Simulation summary

compound	symmetry	functional	frequency of the lowest Γ-point optical mode (negative values denote imaginary frequencies) [cm⁻¹]
monoclinic Bi2CTe	Cm	SevenNet-l3i5 (machine-learned potential)	55.86